Computed values

- disodium metasilicate (Cmc21): DFT (r2SCAN) (remark: signs depend on the cell's orientation) ionic contribution to the electro-optic coefficient r33 -0.50 pm/V, ionic contribution to the electro-optic coefficient r23 0.24 pm/V, ionic contribution to the electro-optic coefficient r42 0.20 pm/V, ionic contribution to the electro-optic coefficient r51 0.08 pm/V, ionic contribution to the electro-optic coefficient r13 0.07 pm/V
- ZrPtSn intermetallic (F-43m): DFT (r2SCAN) (remark: signs depend on the cell's orientation) ionic contribution to the electro-optic coefficient r41 -0.71 pm/V
- half-Heusler ScNiSb: DFT (r2SCAN) (remark: signs depend on the cell's orientation) ionic contribution to the electro-optic coefficient r41 -0.74 pm/V
- LaIn(AsO4)2 (I-4): DFT (r2SCAN) (remark: signs depend on the cell's orientation) ionic contribution to the electro-optic coefficient r63 1.55 pm/V, ionic contribution to the electro-optic coefficient r13 0.61 pm/V, ionic contribution to the electro-optic coefficient r41 0.44 pm/V, ionic contribution to the electro-optic coefficient r51 0.09 pm/V